First-principles data

BH3HgTe (Pnma, no. 62) by HSE06 with spin-orbit coupling -> calculated bandgap 3.2 eV